Calculated properties

Compound  Symmetry  Case  Functional  Computed widest gap near the Fermi level [eV]  Computed gap between filled and empty levels [eV]  expt.
ditantalum pentoxide (Ta2O5)  Cmmm  N_O (site 3 of 3), doped with 10% nitrogen and biaxially strained by +0.8% in the (001) plane  PBE  1.097  0.940  Ta2O5 (phase not stated): band gap 4.0 eV (n-type)
In3GaTeSe3  P3m1  S_Te, 1 of 4 replaced  revPBE+D3(BJ)  0.332  0.332  -